Calculated properties

When scandium indium nitride (Sc2InN3) (C2/m, #12) (+1.6% (001) biaxial strain) is calculated with PET-MAD-S 1.6 (machine-learned potential), the strain-induced change in total energy is 6.737 meV per atom and the mean in-plane stress σ_∥ (positive = tensile) is 5.500 GPa.
We ran SevenNet-l3i5 (machine-learned potential) on gallium aluminum antimonide (GaAlSb2) (R3m, #160) ([0001] axis strained by -2.25%, remaining dimensions unchanged) and found that its strain-induced change in total energy is 3.155 meV per atom and its σ (uniaxial, tension positive) is -1.518 GPa.
We ran PBE on Ba2TiSnO6 (Pmm2) (+0.5% biaxial strain in the (010) plane) and found that its strain-induced change in total energy is 0.410 meV per atom and its mean in-plane stress σ_∥ (positive = tensile) is 1.119 GPa.
When IrMn (C2/m) (+1.5% biaxial strain in the (001) plane, other dimensions held) is calculated with PET-OMat-S (machine-learned potential), the strain-induced change in total energy is 5.882 meV per atom and the mean in-plane stress σ_∥ (positive = tensile) is 3.864 GPa.
When GeSi2O6 (C2, #5) (+1.5% biaxial strain parallel to (001), zero out-of-plane strain) is calculated with PBE, the strain-induced change in total energy is 1.143 meV per atom and the mean in-plane stress σ_∥ (positive = tensile) is 1.222 GPa.
We ran GFN1-xTB (tight binding) on Ga7As6Sb (I-4m2) (+1.6% biaxial strain in the (001) plane) and found that its strain-induced change in total energy is 3.029 meV per atom and its mean in-plane stress σ_∥ (positive = tensile) is 1.185 GPa.
When tin silicide (SnSi3) (R3m, #160) (+4.5% biaxial strain parallel to (0001), zero out-of-plane strain) is calculated with GFN1-xTB (tight binding), the strain-induced change in total energy is 42.43 meV per atom and the mean in-plane stress σ_∥ (positive = tensile) is 5.406 GPa.
When ditantalum pentoxide (Cmmm, #65) ([001] axis strained by +3%, remaining dimensions unchanged) is calculated with PBE (remark: doubtful), the strain-induced change in total energy is 24.40 meV per atom.
When Hf2Zr2CN3 (Imm2, #44) (-1% (010) biaxial strain) is calculated with PET-OMAD-S (machine-learned potential), the strain-induced change in total energy is 4.479 meV per atom and the mean in-plane stress σ_∥ (positive = tensile) is -6.270 GPa.
When Pb2SeTe (Pm, #6) (-1.5% (010) biaxial strain) is calculated with PBE (remark: doubtful), the strain-induced change in total energy is 3.220 meV per atom.
We ran PBEsol on YSc7N8 (P2/m) (-3% biaxial strain in the (001) plane) and found that its strain-induced change in total energy is 33.27 meV per atom and its mean in-plane stress σ_∥ (positive = tensile) is -15.78 GPa.
We ran r2SCAN on In2TeS (Fmmm, #69) (+0.8% uniaxial deformation along [001]) and found that its strain-induced change in total energy is 0.184 meV per atom and its σ (uniaxial, tension positive) is 0.251 GPa.
When SnSiO4 (Pc, #7) (+2% biaxial strain parallel to (001), zero out-of-plane strain) is calculated with LDA, the strain-induced change in total energy is 2.034 meV per atom and the mean in-plane stress σ_∥ (positive = tensile) is 1.459 GPa.
We ran PBEsol on tin tungsten oxide (SnWO5) (Pm, #6) (sheared by +1.5% between the [001] and [010] axes) (remark: doubtful: the cells may differ in a second way, such as a distortion that only some of them made, so their differences needn't come from the stated change) and found that its strain-induced change in total energy is -0.947 meV per atom.
We ran SevenNet-0 (machine-learned potential) on PbGe4Se3Te2 (R3m, #160) (+2.4% biaxial strain parallel to (0001), zero out-of-plane strain) and found that its strain-induced change in total energy is 9.507 meV per atom and its mean in-plane stress σ_∥ (positive = tensile) is 2.199 GPa.
When CoNi2Al3 intermetallic (P4/mmm, #123) (sheared by +6.75% between the [100] and [001] axes) is calculated with PET-MAD-S 1.6 (machine-learned potential), the strain-induced change in total energy is 23.15 meV per atom and the shear stress component is 9.500 GPa.
When hexagonal trisodium antimonide (-0.75% (0001) biaxial strain) is calculated with PBE+D3(BJ), the strain-induced change in total energy is 0.643 meV per atom and the mean in-plane stress σ_∥ (positive = tensile) is -0.501 GPa.
When tetragonal copper cadmium germanium selenide (-3.6% biaxial strain parallel to (001), zero out-of-plane strain) is calculated with PET-OMAD-S (machine-learned potential), the strain-induced change in total energy is 28.25 meV per atom and the mean in-plane stress σ_∥ (positive = tensile) is -6.071 GPa.
When disodium metasilicate (Cmc21, #36) (-2.4% (010) biaxial strain) is calculated with PBEsol+D3, the strain-induced change in total energy is 5.014 meV per atom and the mean in-plane stress σ_∥ (positive = tensile) is -2.757 GPa.
When potassium aluminum ruthenium oxide (KAlRu2O6) (Imm2, #44) (+1% biaxial strain parallel to (001), zero out-of-plane strain) is calculated with MACE-MPA-0 (machine-learned potential), the strain-induced change in total energy is 2.600 meV per atom and the mean in-plane stress σ_∥ (positive = tensile) is 3.662 GPa.
We ran MACE-MPA-0 (machine-learned potential) on AuTlTe2 (I-4m2) (-0.75% biaxial strain in the (001) plane) and found that its strain-induced change in total energy is 0.095 meV per atom and its mean in-plane stress σ_∥ (positive = tensile) is -0.067 GPa.
When barium zirconium tin oxide (Ba2ZrSnO6) (Fm-3m, #225) (-1.5% uniaxial deformation along [111]) is calculated with PET-OMAD-S (machine-learned potential), the strain-induced change in total energy is 2.219 meV per atom and the σ (uniaxial, tension positive) is -3.348 GPa.
We ran PET-MAD-S 1.6+D3(BJ) (machine-learned potential) on Al2PAs (R3m) (+1.5% uniaxial strain along [0001]) and found that its strain-induced change in total energy is 2.020 meV per atom and its σ (uniaxial, tension positive) is 2.029 GPa.
We ran MACE-MPA-0 (machine-learned potential) on strontium hafnium titanium oxide (Sr2HfTiO6) (Amm2, #38) (sheared by +3% between the [001] and [100] axes) and found that its strain-induced change in total energy is 2.942 meV per atom and its shear stress component is 2.345 GPa.
We ran LDA on lanthanum yttrium telluride (LaYTe6) (Amm2, #38) (+1% biaxial strain parallel to (001), zero out-of-plane strain) and found that its strain-induced change in total energy is 3.219 meV per atom and its mean in-plane stress σ_∥ (positive = tensile) is 1.560 GPa.
When GeSc2Se2Te2 (I-4m2) (+2% biaxial strain in the (001) plane, other dimensions held) is calculated with PET-OMat-S (machine-learned potential), the strain-induced change in total energy is 8.602 meV per atom and the mean in-plane stress σ_∥ (positive = tensile) is 2.452 GPa.
When h-BN (P63/mmc) (-1.2% biaxial strain in the (0001) plane) is calculated with LDA, the strain-induced change in total energy is 9.355 meV per atom and the mean in-plane stress σ_∥ (positive = tensile) is -15.23 GPa.
We ran r2SCAN on diindium trioxide (Pbcn, #60) (+1.5% biaxial strain parallel to (001), zero out-of-plane strain) and found that its strain-induced change in total energy is 6.420 meV per atom and its mean in-plane stress σ_∥ (positive = tensile) is 5.853 GPa.
When tungsten manganese cobalt phosphide (WMnCo2P2) (Pmn21, #31) (+1% (100) biaxial strain) is calculated with MACE-MPA-0 (machine-learned potential), the strain-induced change in total energy is 1.828 meV per atom and the mean in-plane stress σ_∥ (positive = tensile) is 2.449 GPa.
When PdCo intermetallic (P-3m1, #164) (-3% biaxial strain parallel to (0001), zero out-of-plane strain) is calculated with SevenNet-0 (machine-learned potential) (remark: not the ground state), the strain-induced change in total energy is 34.87 meV per atom and the mean in-plane stress σ_∥ (positive = tensile) is -15.35 GPa.
When orthorhombic tridymite (silicon(IV) oxide) (C2221, #20) (+2.4% (001) biaxial strain) is calculated with non-SCC DFTB (tight binding), the strain-induced change in total energy is 3.863 meV per atom and the mean in-plane stress σ_∥ (positive = tensile) is 1.864 GPa.
When Sb8Te9 (R-3m, #166) (-2% uniaxial deformation along [11-20]) is calculated with PBE+D3(BJ), the strain-induced change in total energy is 1.983 meV per atom and the σ (uniaxial, tension positive) is -1.029 GPa.